Computed values

ordered HgS0.75Se0.25 (P3m1)
functional: PET-MAD-S 1.6 (machine-learned potential)
formation energy: -0.2 eV/atom

SnTi2 (P63/mmc)
functional: r²SCAN
formation energy: -0.4 eV/atom

Al3AsSb2 (P3m1)
functional: r²SCAN
formation energy: -0.3 eV/atom

W3IrO8 (Immm)
functional: GGA-PBEsol
formation energy: -1.7 eV/atom

Pt2LaMg2 (I4/mmm)
functional: HSE
formation energy: -1.0 eV/atom

CoW3 (Pm-3n)
functional: r²SCAN
formation energy: 0.2 eV/atom

GaAuHf4 (I422)
functional: revTPSS
formation energy: -0.4 eV/atom

Ru4NiCo3 (Im-3m)
functional: MACE-MPA-0 (machine-learned potential)
formation energy: 0.3 eV/atom

phosphorus pentaselenide (Fdd2)
functional: r²SCAN
formation energy: 0.0 eV/atom

ordered Zr0.75Hf0.25Al2 (P3m1)
functional: MACE-MPA-0 (machine-learned potential)
formation energy: -0.5 eV/atom

Bi2Pb3Se6 (R-3m)
functional: rev-vdW-DF2
formation energy: -0.5 eV/atom

TiHf2GeC4 (P3m1)
functional: r²SCAN
formation energy: -0.2 eV/atom

BiZnP (I212121)
functional: r2SCAN+SOC
formation energy: 0.1 eV/atom

Al2Na2SSe3 (C2)
functional: PET-OMAD-S (machine-learned potential)
formation energy: -1.1 eV/atom

AgLi3SrBa3As4 (Cm)
functional: r²SCAN
formation energy: -1.1 eV/atom

Hg3ZnTe4 (Pm)
functional: PET-OMAD-S+D3(BJ) (machine-learned potential)
formation energy: -0.1 eV/atom